Computed values

With DFT-r2SCAN, we obtain for a Zn atom (bonded to 4 O; 3.55 Å from the defect) at an O vacancy holding one H (charge -1; as H on metal; the missing O was bonded to 2 Ga and 1 Zn; nearest metals Ga at 1.9 Å, Zn at 2.1 Å, Ga at 2.7 Å, Ga at 3.1 Å and Zn at 3.4 Å) in amorphous InGaZnO4 (remark: such values missed their lab check; a learned potential made the glass; it may ionize in a larger cell; metals trap two of the electrons, and in HSE06 such forms are almost never as stable as charge +1) a C_Q (e²qQ/h) of ⁶⁷Zn of 31.8 MHz and an electric field gradient asymmetry parameter of 0.28.